DFT results

With r²SCAN, we obtain for the phosphorus-phosphorus pair (P_Ge–P_Si) in zincblende SiGe (an ordered alloy, charge +1, C3v symmetry) a mean distance from P to 3 Si neighbours (for the defect's P nearest to Si, 64-site cell, one k-point) of 2.311 Å, a mean distance from P to 3 Ge neighbours (for the defect's P nearest to Ge, 64-site cell, one k-point) of 2.384 Å and a net spin moment of 1 μB.